Calculated properties

When the (P_Si + N_i) complex in 4H-silicon carbide (4H polytype, charge +1, C1 symmetry, atom: the defect's N, with 1 C and 2 Si as neighbours) is calculated with DFT-r2SCAN, the Einstein frequency along the stiffest axis (all other atoms fixed) is 1020 cm-1, the Einstein wavenumber along the intermediate principal axis (all other atoms fixed) is 898 cm-1 and the Einstein wavenumber along the softest principal axis (all other atoms fixed) is 351 cm-1. When the (Y_La + H_i) complex in hexagonal lanthana (charge -1, Cs symmetry, atom: the defect's H, with 6 O and 6 La as neighbours) is calculated with DFT-r2SCAN, the Einstein frequency along the stiffest axis (all other atoms fixed) is 986 cm-1, the Einstein wavenumber along the intermediate principal axis (all other atoms fixed) is 943 cm-1 and the Einstein wavenumber along the softest principal axis (all other atoms fixed) is 703 cm-1. When the (Be_Al + V_N) complex in AlN (aluminum nitride) (charge -1, Cs symmetry, atom: the defect's Be, with 3 N as neighbours) is calculated with PBEsol at r2SCAN's lattice, the Einstein frequency along the stiffest axis (all other atoms fixed) is 669 cm-1. We ran HSE06 at r2SCAN's lattice on the (C_N + Mg_B) complex in BN (boron nitride) [#216] (charge -1, C3v symmetry, atom: the defect's C, with 3 B and 1 Mg as neighbours) and found that its Einstein frequency along the stiffest axis (all other atoms fixed) is 1004 cm-1.